Calculated properties

antiferrodistortive SrTiO₃, Pd at the Ti position (Pd_{Ti}), charge -2, spin 1, about Ci symmetry, nucleus: O with 1 Ti at 1.80 Å, 1 Pd at 2.12 Å and 4 Sr at 2.64 to 2.89 Å, 2.12 Å from the atom with the most spin, mean of 6 alike; HSE06 (remark: some of the distortion may be the host's own); ¹⁷O A-tensor eigenvalue of smallest magnitude -37.3 MHz; ¹⁷O principal hyperfine coupling constant (middle by magnitude) -37.4 MHz; principal component of A(¹⁷O) with the largest absolute value -56.5 MHz; core-polarisation term of the isotropic ¹⁷O HFCC 4.75 MHz
gaseous AlH3(SMe2), name: (dimethyl sulfide)trihydridoaluminium; binary-encounter-Bethe (BEB) theory on Hartree-Fock orbitals with an ωB97M-V threshold (remark: this method missed its lab check); peak total electron-impact ionisation cross-section 13.7 Å²
MgZn3Se4 (P-43m), Sn on Se's site, an ordered alloy; HSE06 (remark: this charge state isn't settled); d_min(Sn–Se), q = +4 2.69 Å; distance of the Sn atom from the lattice site, charge +4 1.73 Å; d_min(Sn–Se), q = +3 2.80 Å; distance of the Sn atom from the lattice site, charge +3 1.43 Å; d_min(Sn–Zn), q = +2 2.64 Å; distance of the Sn atom from the lattice site, charge +2 1.06 Å
amorphous In-Ga-Zn oxide (In:Ga:Zn = 3:2:1), O atom (bonded to 2 In, 1 Ga and 1 Zn; 3.89 Å from the defect) at interstitial H (charge -1; as a hydroxyl; nearest metals Ga at 2.3 Å, Ga at 2.5 Å, In at 2.6 Å, In at 3.1 Å and In at 3.2 Å); HSE06 on r2SCAN geometries (remark: such values missed their lab check; a learned potential made the glass; metals trap two of the electrons, and in HSE06 such forms are almost never as stable as charge +1; includes a lasting rearrangement of the glass); nuclear quadrupole coupling constant C_Q of ¹⁷O -3.52 MHz
gaseous NbCl5(PMe3)⁻, doublet, anion of: pentachloro(trimethylphosphine)niobium; ωB97X-D3(BJ); highest chlorine atomic spin population (Hirshfeld) 0.06; PMe3 Hirshfeld spin population 0.03
(010) β-Ga₂O₃ hydroxylated to 5.8 bridging and 5.8 terminal OH/nm², surface O atom (bonded to H and Ga, and to Zn of the adsorbate; level with the adsorbate-free surface's top heavy atom; one of 2 alike) beside the adsorbed product of the step O-ZnEt* + H2O → O-Zn(OH)* + C2H6 (earlier: ZnEt2 binds at O-H and loses Et as C2H6), adsorbed at an areal density of 0.73/nm²; r2SCAN ΔSCF on r2SCAN+rVV10 geometries (remark: its lab check passed, but had no case like this; the product may have lower forms); binding energy E_b of the oxygen 1s level with respect to the vacuum level of the surface without adsorbates (calibrated to one measured line) 537.28 eV; O 1s binding energy shift relative to the substrate peak 1.54 eV; O 1s XPS shift due to initial-state effects, measured from the substrate's own peak 0.54 eV; ΔBE_final(O 1s) vs. substrate peak 1.00 eV
cubic Mo₃Si (Pm-3n, No. 223), Rh at the Mo position (Rh_{Mo}), chemical potentials bounded by the elemental phases or spontaneous vacancy formation, competing compounds not considered; r2SCAN (remark: not checked against measurements); Rh impurity formation energy in the Mo-rich limit, referenced to bulk Rh 0.70 eV; Rh impurity formation energy in the Si-rich limit, referenced to bulk Rh 0.26 eV
initially clean W(110) with 10.6 O atoms added per nm², recoil ejection of W from the surface, outward normal kick of 17.97 eV, W site with 10 W-W and 3 W-O bonds to the surface, 1.16 Å down from the uppermost atom, 0.85 nm² surface cell at 0 K, one trajectory; r2SCAN molecular dynamics; ΔE_pot(t = 13.65 fs) 1.94 eV; ΔE_pot(t = 25.17 fs) 3.12 eV; ΔE_pot(t = 39.76 fs) 5.20 eV; ΔE_pot(t = 52.59 fs) 5.68 eV; ΔE_pot(t = 69.16 fs) 7.39 eV; ΔE_pot(t = 86.98 fs) 10.09 eV
entrance-channel complex of the gas-phase Ga(C₂H₅)(CH₃)₂ + Zn(C₂H₅)₂ → Ga(C₂H₅)₂(CH₃) + Zn(C₂H₅)(CH₃) exchange reaction, spin-zero state; PW6B95-D3(BJ)//ωB97X-D3(BJ) (remark: not checked against measurements); ΔH_298 with respect to the isolated reactants -31.0 kJ mol⁻¹
product complex of the gas-phase protolysis TaH3Cp2 + N2H4 → TaH3(NH2NH)Cp + CpH, spin-zero state; ωB97X-D3(BJ); Ta-C bond length (bond that breaks during the reaction) 4.25 Å; Ta–C Mayer BO (bond cleaved in the reaction) 0.00; H-N bond length (bond that breaks during the reaction) 2.93 Å; H–N Mayer BO (bond cleaved in the reaction) 0.00; tantalum–nitrogen distance for the bond that the reaction forms 1.99 Å; Ta-N MBO (bond formed on reaction) 1.52
tetragonal Ta (P4₂/mnm, No. 136), migration of the B interstitial, slowest axis ∥ [001]; PBEsol + harmonic transition-state theory on rescaled r2SCAN geometries and vibrations (remark: the same calculation in r2SCAN missed its lab check on diffusivities); log10 of the diffusion coefficient in m²/s at 100 °C -21.1; log10 of the diffusion coefficient in m²/s at 400 °C -14.4; log10 of the diffusion coefficient in m²/s at 800 °C -11.3; activation energy for diffusion from the Arrhenius slope at 400 °C 1.11 eV; base-10 logarithm of the Arrhenius prefactor for diffusion in m²/s at 400 °C -6.1
manganese diffusion along the Σ5 (210)[001] symmetric tilt grain boundary in fcc rhodium; PBEsol (remark: the same calculation in r2SCAN missed its lab check); migration energy of the substitutional manganese–rhodium vacancy complex along [001] 1.22 eV; migration energy of the substitutional manganese–rhodium vacancy complex along [1-20] 1.54 eV; E_m^[001] (Mn interstitial/interstitialcy) 1.28 eV; E_m^[1-20] (Mn interstitial/interstitialcy) 1.65 eV
amorphous GeS₂ with one added Co atom, cell average, taking the minimum-energy configuration from each cell; r2SCAN+rVV10 on r2SCAN geometries (remark: not checked against measurements; a learned potential made the glass; the guest binds to a flaw of the glass in some cells); (1-/0) thermodynamic transition level above the valence band edge 1.23 eV
polar orthorhombic (Pca21) ZrO2 with Sc on 12.5% of the cation sites and compensating vacancies on 3.12% of the O sites, (001) film at 0% biaxial strain, one quasi-random Zr28Sc4O62 cell, uniform polarization reversal through the tetragonal structure; r2SCAN+rVV10 (remark: this method missed its lab check; real films switch at far lower fields); forward intrinsic coercive field (maximum-slope estimate from the switching path) 4.8 MV/cm; backward intrinsic coercive field (maximum-slope estimate from the switching path) 4.0 MV/cm
low-cristobalite SiO₂(101) (single-silanol coverage: 4.9 nm⁻²), band of the Zn-C stretch of CH2 bonded to C and Zn (mixed with the bend of OH bonded to Hf and Si; one mode per cell) at the reacting site after the step Hf-O-H* + ZnEt2 → Hf-O-ZnEt* + C2H6 (earlier: HfCl4 binds at O-H and loses Cl as HCl, then H2O replaces the grafted group's Cl with OH, releasing HCl (three times)), computational cell 1.6 nm² in area; r2SCAN+rVV10 (remark: not checked against measurements; the product may have lower forms; less sure, as it couples to atoms that were held); out-of-plane IR intensity per cell 18 km/mol
the aqueous cleavage of the Si-H bond of SiH(SiH3)2-H (a cluster model of silicon) by water, 6 further explicit waters, in pure water, associative path; ωB97M-V/C-PCM//B3LYP-D4 (remark: this method missed its lab check); Gibbs free energy of activation ΔG‡ at 25 °C for the greatest climb from the reactants or any previously reached minimum 121.0 kJ mol⁻¹; common logarithm of the transition-state theory (TST) rate per bond per second in pure water at 25 °C -8.4